Simulation summary

According to r2SCAN meta-GGA, Ni2Bi3 in R-3c (remark: with spin-orbit coupling) has an energy above the convex hull of competing phases of 86 meV/atom.